Computed values

- product complex for the gas-phase ligand-exchange reaction Mo(CH<sub>2</sub>CHCH<sub>2</sub>)<sub>4</sub> + BH<sub>3</sub> → MoH(CH<sub>2</sub>CHCH<sub>2</sub>)<sub>3</sub> + BH<sub>2</sub>CH<sub>2</sub>CHCH<sub>2</sub>, singlet spin state: ωB97X-D3(BJ) distance between the B and C atoms that become bonded in the reaction 1.61 Å, B-C Mayer bond order (bond formed by the reaction) 1.05
- an intermediate of the gas-phase ligand exchange Mo(CH2CHCH2)Cp(CO)2 + BCl3 → MoCpCl(CO)2 + BCl2CH2CHCH2, singlet, with both the old and the new bonds: ωB97X-D3(BJ) distance between the B and C atoms that become bonded in the reaction 1.60 Å, B-C Mayer bond order (bond formed by the reaction) 1.09
- an intermediate of the gas-phase ligand exchange Co(CH2CHCH2)(CO)3 + BCl3 → CoCl(CO)3 + BCl2CH2CHCH2, singlet, with both the old and the new bonds: ωB97X-D3(BJ) distance between the B and C atoms that become bonded in the reaction 1.60 Å, B-C Mayer bond order (bond formed by the reaction) 1.08
- the reactant complex of the gas-phase ligand exchange Pt(CH2CHCH2)2 + BH3 → PtH(CH2CHCH2) + BH2CH2CHCH2, singlet: ωB97X-D3(BJ) distance between the B and C atoms that become bonded in the reaction 3.13 Å, B-C Mayer bond order (bond formed by the reaction) 0.02